Crystal & Case & Functional & Remark & Result \\
\hline
reaction Ir(C2H4)(acac)* → Ir(acac)* + C2H4* on Ir(111) & acac: acetylacetonate & r2SCAN+rVV10//rev-vdW-DF2 & the same calculation in rev-vdW-DF2 missed its lab check; the barrier may be too low, as DFT didn't follow the whole path & activation barrier from the adsorbed reactant 0.90 eV \\
*CHNH₂ → *CHNH + *H over Ru(101̄5) & - & RPBE//rev-vdW-DF2 & - & activation barrier from the adsorbed reactant 1.01 eV \\
surface reaction Al(CH₃CH(CH₂)CH₃)3Br(ads) → Al(CH₃CH(CH₂)CH₃)2Br(ads) + CH₃CH(CH₂)CH₃(ads) on aluminum-terminated Al₃Ta(110) & - & r2SCAN+rVV10//rev-vdW-DF2 & the same calculation in rev-vdW-DF2 missed its lab check; only an estimate, as no saddle converged & activation barrier from the adsorbed reactant 0.51 eV \\
*POF₃ → *PF₂O + *F over Mo(110) & - & rev-vdW-DF2 & this method missed its lab check & activation barrier from the adsorbed reactant 0.00 eV; energy of the transition state relative to the gas-phase reactant -1.76 eV \\
surface reaction Rh(CH₃NC(CH₃)NCH₂)_ads → Rh_ads + CH₃NC(CH₃)NCH₂_ads on Rh(111) & - & optB88-vdW//rev-vdW-DF2 & the same calculation in rev-vdW-DF2 missed its lab check & activation barrier from the adsorbed reactant 0.27 eV \\
dissociation of adsorbed CpH into adsorbed Cp and H on Ni/Si-terminated NiSi(111) & - & RPBE//rev-vdW-DF2 & - & activation barrier from the adsorbed reactant 0.86 eV; energy of the transition state relative to the gas-phase reactant 0.09 eV \\
the reaction SiCl3F* → SiCl3* + F* on Si-terminated hexagonal MoSi2(10-11) & - & RPBE//rev-vdW-DF2 & the reactant is unbound in this method, so this means little & activation barrier from the adsorbed reactant 1.21 eV \\
cleavage of adsorbed CH₃CC into CH₃C* and C* at the CsCl-type RuSi(110) surface terminated by Ru and Si atoms & - & optB88-vdW//rev-vdW-DF2 & the same calculation in rev-vdW-DF2 missed its lab check; a much lower path may exist & activation barrier from the adsorbed reactant 1.59 eV \\